Computed values

3C-carborundum (space group F-43m, #216), Fe<sub>Si</sub>, 1 × 10²⁰ cm⁻³ defects in the +1 charge state, 1 unpaired electron each, excluding scattering by free carriers / r²SCAN + T-matrix and Boltzmann transport (remark: this method missed its lab check on dopants that give free carriers; the defect's scattering is probably a little low; leaves out scattering by the defect's spin or reorientation; may not be converged in the phonon mesh) / lattice thermal conductivity at 300 K with defect scattering from force-constant changes only: 365 W/m-K
aluminium arsenide, B<sub>Al</sub>, charge-neutral / HSE06 (partly with r²SCAN force constants) + T-matrix and Boltzmann transport (remark: the same calculation in r2SCAN missed its lab check) / lattice heat conductivity for 1 × 10¹⁷ defects per cubic centimetre at 300 K: 100 W/m-K / lattice component of the thermal conductivity at 300 K with 1 × 10¹⁸ defects per cm³: 98.7 W/m-K / κ<sub>L</sub> at 300 K with 1 × 10¹⁹ defects/cm³: 88.7 W/m-K / phonon thermal conductivity at 300 K and a defect density of 1 × 10²⁰ cm⁻³: 55.9 W/m-K / k<sub>L</sub> (300 K, defect conc. 1e21 cm⁻³): 24.3 W/m-K